Simulation summary

Crystal	Space group	System	Functional	Remark	Result
tetragonal Al3Os2	I4/mmm	unsupported 3.09-nm-thick nanosheet with (101) faces, made, 51-layer slab, Al-terminated on both sides, outermost Al–Al interlayer spacing 0.59 Å before relaxation	r2SCAN	this method missed its lab check on elements' work functions; magnetic here, unlike the bulk, perhaps spuriously	work function Φ 3.93 eV
Ir(100) slab, initially bare, with Cl surface coverage of 3.4 atoms per square nanometre	-	1.18 nm² slab cell	RPBE//r²SCAN+rVV10	r2SCAN+rVV10 missed its lab check on level shifts	work function Φ 5.22 eV; change in work function from the unmodified surface -0.18 eV
initially bare Cu(111), after adsorbing 18.2 Br per nm²	-	0.66 nm² cell	rev-vdW-DF2//r²SCAN+rVV10	a lower structure may exist; a rebuilt layer, which a real surface needn't reach; r2SCAN+rVV10 missed its lab check on level shifts	work function Φ 5.79 eV; change in work function from the unmodified surface 0.73 eV
Pd(111) slab, initially bare, with O surface coverage of 15.3 atoms per square nanometre	-	0.79 nm² slab cell	rev-vdW-DF2//r²SCAN+rVV10	a rebuilt layer, which a real surface needn't reach; its electronic state is in doubt; r2SCAN+rVV10 missed its lab check on level shifts; r2SCAN+rVV10's magnetism here may be an artefact	work function Φ 6.56 eV; change in work function from the unmodified surface 1.06 eV
trigonal Ta2N	P-3m1	isolated [2-1-10] wire in vacuum, 1.08 nm in diameter,, 21 atoms per unit cell, composition Ta14N7	PBEsol on rescaled r²SCAN geometries	this method missed its lab check on elements' work functions	work function Φ 4.25 eV
tetragonal TaP	I41md	unsupported 0.57-nm-thick nanosheet with (001) faces, made, thickness: 4 atomic layers, termination: asymmetric (Ta on top), adsorbate: F (ordered, top side only), coverage: 9 atoms/nm²	PBEsol on rescaled r²SCAN geometries	this method missed its lab check on elements' work functions	(Φ_top + Φ_bottom)/2 5.36 eV
cubic OsSi	Pm-3m	isolated [110] wire in vacuum, 0.56 nm in diameter,, 8 atoms per unit cell, composition Os4Si4	RPBE on rescaled r²SCAN geometries	this method missed its lab check on elements' work functions	work function Φ 4.77 eV
hexagonal NbSi2	P6222	unsupported 1.1-nm-thick nanosheet with (0001) faces, made, 5-atomic-layer-thick film	PBEsol on rescaled r²SCAN geometries	this method missed its lab check on elements' work functions	work function Φ 4.13 eV
tetragonal MoSi2	I4/mmm	unsupported 1.13-nm-thick nanosheet with (110) faces, made, 5 atomic planes, ordered array of 5.6 Cl adatoms per nm² on the upper surface	PBEsol on rescaled r²SCAN geometries	this method missed its lab check on elements' work functions	(Φ_top + Φ_bottom)/2 5.12 eV
Al(100) slab, initially bare, with S surface coverage of 12.6 atoms per square nanometre	-	1.27 nm² slab cell	r²SCAN+rVV10	a rebuilt layer, which a real surface needn't reach; this method missed its lab check on level shifts	work function Φ 5.20 eV; change in work function from the unmodified surface 0.78 eV
Ru(10-10) slab, initially bare, with S surface coverage of 4.4 atoms per square nanometre	-	0.92 nm² slab cell	RPBE//r²SCAN+rVV10	r2SCAN+rVV10 missed its lab check on level shifts; r2SCAN+rVV10's magnetism here may be an artefact	work function Φ 4.63 eV; change in work function from the unmodified surface 0.06 eV
adlayer of MeCp on Al-terminated D023-ZrAl3(110)	-	slab cell with a surface area of 1.47 nm²	rev-vdW-DF2	-	surface work function at 0.7 adsorbates/nm² 3.95 eV; mean Bader charge per adsorbate at 0.7 per nm² -0.80 e; surface work function at 1.4 adsorbates/nm² 3.90 eV; mean Bader charge per adsorbate at 1.4 per nm² -0.81 e; surface work function at 2.0 adsorbates/nm² 3.82 eV; mean Bader charge per adsorbate at 2.0 per nm² -0.80 e
hexagonal Os	P63/mmc	unsupported 1.08-nm-thick nanosheet with (0001) faces, made, 5 atomic planes, ordered array of 7.7 H adatoms per nm² on the upper surface	PBEsol on rescaled r²SCAN geometries	this method missed its lab check on elements' work functions	(Φ_top + Φ_bottom)/2 5.27 eV
Ti	P63/mmc	free-standing 0.45 nm thick (10-11) film, 4 atomic layers, both faces Ti-terminated and cut 0.37 Å above the next layer	r2SCAN	this method missed its lab check on elements' work functions; magnetic here, unlike the bulk, perhaps spuriously	work function Φ 3.86 eV
Ni2Al3	P-3m1	free-standing 0.46 nm diameter [2-1-10] nanowire, 5 atoms per repeat, as Al3Ni2	PBEsol on rescaled r²SCAN geometries	this method missed its lab check on elements' work functions	work function Φ 4.01 eV
adlayer of dmap on Al/Cu-terminated η2-CuAl(001) (axes b < c < a)	-	1.48 nm² cell, dmap: 1-dimethylamino-2-propoxide	rev-vdW-DF2	lies above a mixture of thinner and denser layers in rev-vdW-DF2	surface work function at 3.4 adsorbates/nm² 3.00 eV; mean Bader charge per adsorbate at 3.4 per nm² -0.91 e
tetragonal NbAs	I41md	unsupported 1.81-nm-thick nanosheet with (112) faces, made, asymmetric slab of 16 atomic layers, Nb-terminated top surface	PBEsol on rescaled r²SCAN geometries	this method missed its lab check on elements' work functions	(Φ_top + Φ_bottom)/2 4.17 eV
an adlayer of cod on Rh(100)	-	1.82 nm² cell, cod: 1,5-cyclooctadiene	rev-vdW-DF2	-	surface work function at 2.2 adsorbates/nm² 3.57 eV; mean Bader charge per adsorbate at 2.2 per nm² -0.32 e; surface work function at 2.8 adsorbates/nm² 4.07 eV; mean Bader charge per adsorbate at 2.8 per nm² -0.21 e; surface work function at 3.9 adsorbates/nm² 4.02 eV; mean Bader charge per adsorbate at 3.9 per nm² -0.18 e